Calculated properties

| crystal | symmetry | case | method | defect formation energy [eV] |
|---|---|---|---|---|
| Mg2BiO4 | I4_1/amd | neutral magnesium vacancy defect (Vac_Mg), 28-atom supercell, elemental reference states | SevenNet-l3i5 (machine-learned potential) | 6.66 |
| Pt5InBi | P4/mmm | neutral indium vacancy defect (Vac_In), 28-atom supercell, elemental reference states | r2SCAN | 2.59 |